Simulation summary

Q: What does HSE06 give for Cd on Cu's site in CuPN2 in I-42d (remark: further charges may be stable)?
A: The (+1/0) defect level above the top of the valence band is 3.23 eV and the (+1/0) defect level below the bottom of the conduction band is 0.05 eV.

Task: estimate the r2SCAN+rVV10 with HSE06 band edges result for Cu on Mg's site in Rb2Mg5As4 in Cmcm (site 8g at 0.14 0.37 0.25) (remark: further charges may be stable).
Answer: (0/-1) defect level above the top of the valence band 0.77 eV and (0/-1) defect level below the bottom of the conduction band 1.33 eV

Q: What does DD-RSH-CAM give for Te on As's site in PtSi3As2 in P1 (site 1a at 0.44 0.69 0.31) (remark: further charges may be stable)?
A: The (+1/0) defect level above the top of the valence band is 0.54 eV and the (+1/0) defect level below the bottom of the conduction band is 0.00 eV.

Task: estimate the HSE06 result for phosphorus incorporated on the indium sublattice in bixbyite In2O3 (crystallographic site 24d, x/a = 0.28, y/b = 0, z/c = 0.25) (remark: further charges may be stable).
Answer: (+2/+1) defect level above the top of the valence band 2.50 eV, (+2/+1) defect level below the bottom of the conduction band 0.10 eV, (+1/0) defect level above the top of the valence band 2.57 eV and (+1/0) defect level below the bottom of the conduction band 0.03 eV

Task: estimate the r2SCAN with HSE06 band edges result for zirconium incorporated on the yttrium sublattice in F1 Se1 Y1 in #11 (Wyckoff 2e, x = 0.54, y = 0.25, z = 0.37).
Answer: (+1/0) defect level above the top of the valence band 2.10 eV, (+1/0) defect level below the bottom of the conduction band 0.95 eV, (0/-1) defect level above the top of the valence band 2.71 eV and (0/-1) defect level below the bottom of the conduction band 0.35 eV

Task: estimate the HSE06 result for the hydrogen interstitial in YScSe3 (yttrium scandium selenide) in #12.
Answer: (+1/-1) defect level above the top of the valence band 1.30 eV and (+1/-1) defect level below the bottom of the conduction band 0.14 eV

Q: What does HSE06 give for carbon incorporated on the nitrogen sublattice neighboring an aluminum monovacancy in wurtzite AlN in #186 (remark: C_N–v_Al(+4) can rearrange into a lower defect; C_N–v_Al(+4) may not be converged; C_N–v_Al(+3) can rearrange into a lower defect; C_N–v_Al(+3) may not be converged; C_N–v_Al can rearrange into a lower defect)?
A: The (+4/+3) defect level above the top of the valence band is 0.87 eV and the (+4/+3) defect level below the bottom of the conduction band is 4.73 eV.

Task: estimate the HSE06 result for interstitial H in La4Bi2S9 in Pnma.
Answer: (+1/-1) defect level above the top of the valence band 1.03 eV and (+1/-1) defect level below the bottom of the conduction band 0.68 eV